{"formula": "rutile TiO2 with 4 Ta for Ti and 1 Ti vacancy in 12 formula units", "case": "lowest arrangement found, stress-free, space group Pm, the ideal rutile cell's axes a ≤ b, single domain at 0 K and fixed strain", "xc": "r2SCAN+rVV10 with PBEsol's Born charges and ε∞", "remark": "this method missed its lab check; the rutile cell can't hold a distortion that may lower it; functionals disagree on whether it's polar; undoped rutile TiO2 comes out much too soft", "c-axis relative permittivity between −1 and +1 MV/cm": 149, "ΔPc at 1 MV/cm [μC/cm²]": 13.06, "stored energy density at 1 MV/cm along the c axis [J/cm³]": 4.89}
{"formula": "anatase TiO2 co-doped with 2 La and 1 Mo on Ti sites per 8 formula units", "case": "most stable configuration found, cell and ions fully relaxed, P1 symmetry, ideal anatase axes (a ≤ b), single-domain response at fixed strain, T = 0 K", "xc": "GGA-PBEsol", "remark": "the same calculation in r2SCAN+rVV10 missed its lab check; the anatase cell is probably only metastable; the anatase cell is partly reconstructed; the cell is polar, so this may be a frozen ferroelectric's response", "relative permittivity εr in the a direction from the D–E chord between ±1 MV/cm": 46.1, "ΔPa at E = 1 MV/cm (stiffer polarity) [μC/cm²]": 3.22, "stored energy density ∫E dP from 0 to 1 MV/cm along a, in the stiffer sense [J/cm³]": 1.51, "field-induced polarization along a at 1 MV/cm (softer sense) [μC/cm²]": 4.76, "energy stored per unit volume at 1 MV/cm along a, in the more easily polarised sense [J/cm³]": 2.44}
{"formula": "rutile TiO2 codoped with 1 Be_Ti and 2 F_O per 8 f.u.", "case": "Cm symmetry, lowest in energy of the configurations tested, zero-stress cell, axes as in ideal rutile (a ≤ b), single domain at constant strain and 0 K", "xc": "GGA-PBEsol", "remark": "the same calculation in r2SCAN+rVV10 missed its lab check; the cell is polar, so this may be a frozen ferroelectric's response; undoped rutile TiO2 comes out much too soft", "c-axis relative permittivity between −1 and +1 MV/cm": 98.8, "ΔPc at 1 MV/cm [μC/cm²]": 8.66, "stored energy density at 1 MV/cm along the c axis [J/cm³]": 4.29}
{"formula": "SrTiO3 (perovskite, 4 f.u.) with 1 La-for-Sr and 1 Na-for-Sr substitutions", "case": "stress-free P1 cell, most stable ordering found, pseudocubic frame with a ≤ b ≤ c, single-domain state at 0 K, strain held fixed", "xc": "GGA-PBEsol", "remark": "the same calculation in r2SCAN+rVV10 missed its lab check; functionals disagree on how polar it is; the soft mode is very sensitive to the pseudopotentials; seems to include a switch that may be irreversible; the cell is polar, so this may be a frozen ferroelectric's response; omits the quantum motion that keeps real SrTiO3 non-polar", "εr along b between E = −1 and +1 MV/cm": 223, "field-induced polarization at 1 MV/cm along the b axis, for the stiffer field polarity [μC/cm²]": 16.47, "energy storage density at 1 MV/cm along b, in the stiffer direction [J/cm³]": 5.49, "induced polarisation along the b axis at 1 MV/cm (softer polarity) [μC/cm²]": 22.91, "charged energy density for a b-axis field of 1 MV/cm with the dielectrically softer polarity [J/cm³]": 5.99}
{"formula": "Ruddlesden-Popper Sr2ZrO4", "case": "(001) film at -2% biaxial strain, space group Pbca, the ideal Ruddlesden-Popper cell's axes a ≤ b, single domain at 0 K and fixed strain", "xc": "LDA", "remark": "not checked against measurements", "cross-plane relative permittivity εr from the D–E chord between ±1 MV/cm": 14.2, "through-thickness polarization induced by a 1 MV/cm field [μC/cm²]": 1.17, "out-of-plane Wst at 1 MV/cm [J/cm³]": 0.59}
{"formula": "Ruddlesden-Popper Sr3Ti2O7", "case": "(001) film at -2% biaxial strain, space group Ccce, the ideal Ruddlesden-Popper cell's axes a ≤ b, single domain at 0 K and fixed strain", "xc": "GGA-PBEsol", "remark": "the same calculation in r2SCAN+rVV10 missed its lab check", "cross-plane relative permittivity εr from the D–E chord between ±1 MV/cm": 36.0, "through-thickness polarization induced by a 1 MV/cm field [μC/cm²]": 3.10, "out-of-plane Wst at 1 MV/cm [J/cm³]": 1.55}
{"formula": "TiO2 in the rutile structure with Ge occupying 1 of the Ti sites in 8 formula units", "case": "(110) film with the in-plane lattice parameters of MoO2, Cm symmetry, ideal rutile axes ordered a ≤ b, one domain, cell shape and volume fixed, 0 K", "xc": "r2SCAN+rVV10 with PBEsol's Born charges and ε∞", "remark": "this method missed its lab check; for one orientation of the dopants; undoped rutile TiO2 comes out much too soft", "cross-plane relative permittivity εr from the D–E chord between ±1 MV/cm": 58.2, "through-thickness polarization induced by a 1 MV/cm field [μC/cm²]": 5.07, "out-of-plane Wst at 1 MV/cm [J/cm³]": 2.51}
{"formula": "perovskite SrSnO3", "case": "(110) film at -2% biaxial strain, space group Pnma, pseudocubic axes a ≤ b, single domain at 0 K and fixed strain", "xc": "r2SCAN+rVV10 with PBEsol's Born charges and ε∞", "remark": "not checked against measurements", "cross-plane relative permittivity εr from the D–E chord between ±1 MV/cm": 16.0, "through-thickness polarization induced by a 1 MV/cm field [μC/cm²]": 1.33, "out-of-plane Wst at 1 MV/cm [J/cm³]": 0.68}
{"formula": "rutile-based superlattice of TiO2 and SiO2 layered parallel to the (101) plane", "case": "1 and 1 cation planes in turn, stress-free, space group P21, the ideal rutile cell's axes, single domain at 0 K and fixed strain", "xc": "r2SCAN+rVV10 with PBEsol's Born charges and ε∞", "remark": "this method missed its lab check; the cell is polar, so this may be a frozen ferroelectric's response; undoped rutile TiO2 comes out much too soft", "dielectric constant perpendicular to the layers from a finite difference between ±1 MV/cm": 49.0, "induced polarization perpendicular to the layers at E = 1 MV/cm [μC/cm²]": 4.25, "capacitive energy density with an electric field of 1 MV/cm across the layers [J/cm³]": 2.22}
{"formula": "rutile-based superlattice of TiO2 and GeO2 layered parallel to the (001) plane", "case": "period of 5 + 1 cation planes, zero-stress cell, C2/m symmetry, axes of the ideal rutile cell with a ≤ b, single domain, constant strain, T = 0 K", "xc": "LDA", "remark": "the same calculation in r2SCAN+rVV10 missed its lab check; undoped rutile TiO2 comes out much too soft", "dielectric constant perpendicular to the layers from a finite difference between ±1 MV/cm": 129, "induced polarization perpendicular to the layers at E = 1 MV/cm [μC/cm²]": 11.30, "capacitive energy density with an electric field of 1 MV/cm across the layers [J/cm³]": 5.39}
{"formula": "rutile TiO2 codoped with 1 Al_Ti and 1 F_O per 8 f.u.", "case": "most stable configuration found, pseudomorphic (110) film on RuO2, Cm symmetry, parent rutile axes a ≤ b, monodomain, 0 K, fixed strain", "xc": "GGA-PBEsol", "remark": "the same calculation in r2SCAN+rVV10 missed its lab check; seems to include a switch that may be irreversible; the cell is polar, so this may be a frozen ferroelectric's response; undoped rutile TiO2 comes out much too soft", "cross-plane relative permittivity εr from the D–E chord between ±1 MV/cm": 160, "induced OOP polarization at 1 MV/cm (dielectrically stiffer sense) [μC/cm²]": 9.84, "dielectric energy storage density under 1 MV/cm perpendicular to the film for the stiffer field sign [J/cm³]": 4.55}
{"formula": "layered Ruddlesden-Popper perovskite Sr2HfO4", "case": "single-domain (001) film, +2% epitaxial strain, P42/ncm phase, parent Ruddlesden-Popper axes a ≤ b, T = 0 K, fixed strain", "xc": "LDA", "remark": "not checked against measurements", "cross-plane relative permittivity εr from the D–E chord between ±1 MV/cm": 12.8, "through-thickness polarization induced by a 1 MV/cm field [μC/cm²]": 1.05, "out-of-plane Wst at 1 MV/cm [J/cm³]": 0.52}